Computed values

wurtzite AlN doped with 16.7% Sc on the cation sites, single-domain (0001) epitaxial film, +1% biaxial strain, alloy modeled by one Al40Sc8N48 SQS
functional: r²SCAN+rVV10
remark: not checked against measurements
piezoelectric stress coefficient e33: 2.28 C m⁻²
piezoelectric stress coefficient e31: -0.65 C m⁻²
piezoelectric stress coefficient e15: -0.22 C m⁻²
effective piezoelectric stress coefficient e31,f of a clamped film: -1.74 C m⁻²

(1,3-cyclohexadiene)(methylcyclopentadienyl)iridium adsorbed on bare Ir(111), associative (non-dissociative) adsorption at 0.98 nm⁻²
functional: vdW-DF2
remark: the same calculation in r2SCAN+rVV10 missed its lab check; partly dissociated, with a bond stretched by over 18%
electronic adsorption energy ΔE_ads, exothermic negative: -1.69 eV

gas-phase reaction Y(dmp)3 → Y(dmp)2 + dmp, dmp: 3-dimethylaminopropyl
functional: a collision-limit estimate on ωB97M-V//PBE0-D3(BJ)
remark: not checked against measurements; the functionals disagree widely
log10 k_∞ (s⁻¹), upper bound, 200 °C: -17.9
log10 k_∞ (s⁻¹), upper bound, 300 °C: -10.9
log10 k_∞ (s⁻¹), upper bound, 400 °C: -6.1

SiMe3(NMe2) adsorbed on bare TiN(111), ending in Ti, associative (non-dissociative) adsorption at 1.08 nm⁻²
functional: vdW-DF2
remark: the same calculation in r2SCAN+rVV10 missed its lab check; at best metastable, as a reacted form is lower in r2SCAN+rVV10
electronic adsorption energy ΔE_ads, exothermic negative: -0.52 eV

amorphous In-Ga-Zn oxide (In:Ga:Zn = 5:1:6), O atom (bonded to 2 In and 2 Zn at 1.98 to 2.30 Å), defect-free, quenched sample 3
functional: DFT-r2SCAN
remark: such values missed their lab check; a learned potential made the glass
¹⁷O quadrupolar coupling constant C_Q: -2.27 MHz
quadrupolar asymmetry parameter η_Q: 0.23

an adlayer of atomic H on Co(0001), 0.85 nm² cell
functional: optB88-vdW//rev-vdW-DF2
remark: not checked against measurements
E_f per adsorbate at 1.2 nm⁻² (average, referenced to H2(g)): -0.51 eV
E_f per adsorbate at 4.7 nm⁻² (average, referenced to H2(g)): -0.49 eV
E_f per adsorbate at 7.1 nm⁻² (average, referenced to H2(g)): -0.49 eV
E_f per adsorbate at 9.4 nm⁻² (average, referenced to H2(g)): -0.48 eV
E_f per adsorbate at 11.8 nm⁻² (average, referenced to H2(g)): -0.46 eV
E_f per adsorbate at 14.1 nm⁻² (average, referenced to H2(g)): -0.44 eV

single gas-phase pair of neutral Ru and Cs atoms, ΔE = E_pair − ΣE_atom, lowest electronic state identified
functional: scalar-relativistic Hartree-Fock
remark: not checked against measurements
interaction energy at a separation of 0.35 Å: 9012.3 eV
interaction energy at a separation of 0.4 Å: 6233.3 eV
interaction energy at a separation of 0.45 Å: 4511.0 eV
interaction energy at a separation of 0.5 Å: 3355.0 eV
interaction energy at a separation of 0.6 Å: 1916.3 eV
interaction energy at a separation of 0.7 Å: 1114.3 eV

amorphous Ga-Zn-O with Ga:Zn = 5:1, Ga atom (neighbours O at 1.84, 1.86, 1.89, 1.96 and 2.06 Å; nearest metal Ga at 2.84 Å; 2.56 Å from the defect) at an O vacancy (charge +2; the missing O was bonded to 3 Ga; nearest metals Ga at 2.3 Å, Ga at 2.3 Å, Ga at 2.6 Å, Ga at 2.8 Å and Ga at 3.5 Å)
functional: DFT-r2SCAN
remark: not checked against measurements; a learned potential made the glass; without the cell's charged background, about 0.2 eV higher per unit of positive charge; with the core hole its sign may differ
Ga 1s binding energy shift in the initial-state approximation, relative to the Ga mean in the pristine film: -0.21 eV
Ga 1s binding energy shift in the initial-state approximation, relative to the same atom without the defect: -0.34 eV

cubic Al3Sc in Pm-3m, self-supporting film (orientation (100), thickness 1.02 nm), thickness 5 atomic layers, two Al-terminated surfaces, plus an ordered top-side O adlayer, areal density 6 at./nm²
functional: DFT-r2SCAN
remark: not checked against measurements
E_ads per O atom (vs. ½ O2, negative = exothermic, ZPE excluded): -4.01 eV

vacuum-separated HfO2 (011) slab containing 4 cation planes and constructed from the non-centrosymmetric orthorhombic structure (space group Pca2_1), polar axis [001], no adsorbates
functional: LDA on r²SCAN+rVV10 geometries
remark: not checked against measurements
bulk energy of the parent phase with respect to monoclinic P21/c bulk: 48.6 meV per cation

bare Mo(110), reaction SiMe2(nOct)(NMe2) → SiMe2(nOct)* + NMe2* (SiMe2(nOct)(NMe2) = (dimethylamino)dimethyl(octyl)silane), 1.54 nm² cell, gas at 10 Pa
functional: transition-state theory on rev-vdW-DF2//r²SCAN+rVV10
remark: this method missed its lab check on sticking probabilities; crowded by its periodic images; with estimated vibrations
common logarithm of the forward reaction rate coefficient (per second, from the adsorbed state) at 250 °C: 6.2

bare Ru(0001) slab, reaction AlMe3 → AlMe2* + Me* (AlMe3 = trimethylaluminium) at a full inhibitor layer of acetic acid (bound by AcOH → C2H3O2* + ½ H2; 7.6 per nm²), A = 1.57 nm² per cell
functional: rev-vdW-DF2//r²SCAN+rVV10
remark: not checked against measurements; from a constrained structure, not a true saddle; the inhibitors move aside, over an unknown barrier
ΔE‡ relative to the separated reactants: 2.82 eV
reaction barrier from the adsorbed state: 3.44 eV